1. SiO2 on Si0.75Ge0.25(001) strained to Si, Si dangling bond (backed by two Si and one Ge, a centre of the Pb family) near the interface, 0.9 Å into the Si0.75Ge0.25 from interface 1, total charge 0, reaction: Si-H + H2S → Si-SH + H2: r²SCAN (remark: one path at one site in one model; the products have a lower arrangement; not checked against measurements) barrier height for the reverse reaction 1.05 eV
2. hydroxylated α-cristobalite SiO2(101) with 4.9 single silanols per nm², etch step (*CH2)2(*O)SiF + HF(g) + NH3(g) → (*CH2)(*O)SiF2 + *CH3 + NH3(g) (HF breaking the Si-C back bond, with NH3 as the proton's relay; CH2 in place of two of the site's O neighbours), 1.63 nm^2 surface supercell: r²SCAN+rVV10 (remark: this method missed its lab check on barriers; a higher saddle may lie on the way; the saddle covers only a later part of the step; the saddle covers only part of the step) reverse barrier height referenced to the adsorbed products 1.55 eV
3. β-Si3N4(0001) (NH2: 6.0 nm⁻², NH: 6.0 nm⁻²), etch step (*N)2Si(OH)2 + HF(g) → (*N)SiF(OH)2 + *NH (HF breaking the Si-N back bond; once the site has reacted with 1 H2O; the site also has a dative bond to *NH2), supercell cross-section 1.50 nm²: r²SCAN+rVV10 (remark: this method missed its lab check on barriers; a higher saddle may lie on the way; a lower path may exist; includes the relief of any strain from the step before; other bonds change too) energy barrier for the reverse reaction 2.36 eV
4. Si0.5Ge0.5(100)-(2×1):H (one H per dimer atom), etch step (*Si)GeH3 + *Ge-H → *Si + *Ge + GeH4(g) (GeH4 leaving, with a neighbour's H; once the site has reacted with 2 H2), Ge site, reactant r(Ge-H) = 1.53, 1.53, 1.54 Å and r(Ge-Si) = 2.40 Å, rupture of the 2.40 Å bond, A_cell = 1.22 nm²: rev-vdW-DF2//r²SCAN+rVV10 (remark: r2SCAN+rVV10 missed its lab check on barriers; may include the relief of strain in an etched pit; one random arrangement of the alloy) reverse activation barrier with respect to the adsorbed final state 0.75 eV